{"compound": "am-InGaZnO4", "system": "O atom (of a hydroxyl; neighbours Ga at 1.90 Å (which has 4 O), In at 2.25 Å (6 O); H at 0.988 Å; 0.99 Å from the defect) at interstitial H (charge -1; as a hydroxyl; nearest metals Ga at 2.4 Å, In at 2.6 Å, Ga at 2.7 Å, Zn at 2.8 Å and In at 3.3 Å)", "method": "r²SCAN", "remark": "not checked against measurements; a learned potential made the glass; it may ionize in a larger cell; metals trap two of the electrons, and in HSE06 such forms are almost never as stable as charge +1; without the cell's charged background, about 0.2 eV higher per unit of positive charge; with the core hole its sign may differ", "O 1s XPS binding energy shift (initial-state approximation) referenced to the mean of all O sites in the defect-free film [eV]": 0.88, "initial-state O 1s core-level shift (CLS) from the same atom's binding energy in the pristine structure [eV]": 0.77}